Calculated properties

The (110) surface of B2 ScAl (space group Pm-3m) (7.1 Å film) was studied in RPBE, where its D(E) averaged from about 0.2 eV below to about 0.2 eV above E$_F$ equals 1.025 states/eV per atom.